Computed values

Calculations on trigonal W₂MoO₉ (#164) (+1.6% uniaxial strain along [0001]) with r²SCAN (remark: doubtful) yield an effective mass of electrons of 0.24 m_e.

With GGA-PBEsol, we obtain for a sheet of NbTeSe a lowest optical-branch frequency at the BZ center (negative for an imaginary mode) of -86.31 1/cm.

Calculations on a sheet of molybdenum(IV) selenide (MoSe₂) (+3% biaxial strain in its plane) with revPBE yield an electron affinity (EA) of 4.2 eV.

Calculations on monoclinic SnHfSi₂O₈ (#8) with MACE-MPA-0 (machine-learned potential) yield a formation energy of -2.6 eV per atom.